DFT-HSE06 gives CoCrRhSe<sub>4</sub> (space group Cm, No. 8) (↑↑↓ spin order) a net magnetic moment of 0.17 μB/atom.
HLE16 predicts that Ca2RuAuO6 (space group R3) has a net magnetic moment of 0.10 μB/atom.